| compound | system | functional | remark | net growth per cycle (GPC) of Co at 100 °C [atoms/nm²] | net growth per cycle (GPC) of Si at 100 °C [atoms/nm²] | net growth per cycle (GPC) of Co at 200 °C [atoms/nm²] | net growth per cycle (GPC) of Si at 200 °C [atoms/nm²] | net growth per cycle (GPC) of Co at 300 °C [atoms/nm²] | net growth per cycle (GPC) of Si at 300 °C [atoms/nm²] |
|---|---|---|---|---|---|---|---|---|---|
| thermal atomic layer deposition of CoSi2 from sequential pulses of cyclopentadienylcobalt dicarbonyl and SiH3CH3 on the Co/Si-terminated CoSi2(110) surface | doses: 10 Pa for 2 s then 100 Pa for 10 s, with 5 s purges | a mean-field microkinetic model on optB88-vdW//rev-vdW-DF2 (worse than guessing on published processes) | this model missed its lab check; the precursor already loosens a ligand as it lands; the model has no sink for the precursor's carbon, so any that stays limits growth; no growth of CoSi2, with solid C favoured; that may be false, as this functional puts deposition too far uphill | 0.00 | 0.00 | 0.00 | 0.011 | 0.00 | 0.00 |